Computed values

## calcium ruthenium trioxide (R-3c)
r2SCAN results
net magnetization: 0.40 μB per atom

## Ba4RhTi3O12 (P3m1)
r2SCAN results
net magnetization: 0.05 μB per atom

## La2Fe2In (P4/mbm)
r2SCAN results
net magnetization: 0.79 μB per atom

## TiNiIr2 (P4/mmm)
r2SCAN results
net magnetization: 0.00 μB per atom

## MnVS4 (P2/m)
r2SCAN+rVV10 results
net magnetization: 0.67 μB per atom

## V3MoSe8 (Pm)
r2SCAN+rVV10 results
net magnetization: 0.23 μB per atom

## YCoB4 (I4/mmm)
r2SCAN results
net magnetization: 0.00 μB per atom

## Li2VBr2Cl2 (Cmmm)
r2SCAN+U results
net magnetization: 0.00 μB per atom

## CeNiRhAs2 (P4/nmm)
r2SCAN results
net magnetization: 0.00 μB per atom

## NbFeRuIr (Pmmm)
r2SCAN results
net magnetization: 0.00 μB per atom

## Sc12Ni6In (Im-3)
r2SCAN results
net magnetization: 0.12 μB per atom

## U2NpZrN4 (P2/m)
r2SCAN results
net magnetization: 0.00 μB per atom

## CsCrSnS4 (Pm)
r2SCAN+rVV10 results
net magnetization: 0.00 μB per atom

## TlLa4Cl5 (C2/m)
r2SCAN+rVV10 results
net magnetization: 0.00 μB per atom

## Sc2ZnSi (P2_1/m)
r2SCAN results
net magnetization: 0.11 μB per atom

## SrFeZr2N4 (Cmcm)
r2SCAN results
net magnetization: 0.00 μB per atom

## Sc4CoCu2 (Cmmm)
r2SCAN results
net magnetization: 0.00 μB per atom

## La2RhRuO8 (P-1)
r2SCAN results
net magnetization: 0.00 μB per atom

## NbMn2Co3 (Cmmm)
r2SCAN results
net magnetization: 1.68 μB per atom

## NiMnS3 (R-3)
r2SCAN results
net magnetization: 0.20 μB per atom

## Mn5Ge3B (P63/mcm)
r2SCAN results
net magnetization: 1.47 μB per atom

## ZrMn3Zn9 (C2/m)
r2SCAN results
net magnetization: 0.00 μB per atom

## europium disilicide (P6/mmm)
r2SCAN results
net magnetization: 0.00 μB per atom

## Zr6Cr7 (C2/m)
r2SCAN results
net magnetization: 0.00 μB per atom

## NbCr2Si6 (C222)
r2SCAN results
net magnetization: 0.00 μB per atom

## Sr2PdAlO6 (I4/m)
r2SCAN results
net magnetization: 0.10 μB per atom

## LiTlOs2O8 (C2/m)
r2SCAN results
net magnetization: 0.17 μB per atom

## Sc4CoNi2Ir (R-3m)
r2SCAN results
net magnetization: 0.23 μB per atom

## Mg2FeB6 (Pbam)
r2SCAN results
net magnetization: 0.00 μB per atom

## Sr8Zn2Ga (C2/m)
r2SCAN results
net magnetization: 0.09 μB per atom

## Mn3Br7Cl (P3m1)
r2SCAN+U+rVV10 results
net magnetization: 1.18 μB per atom

## Ti3Al5 (Cmmm)
r2SCAN results
net magnetization: 0.10 μB per atom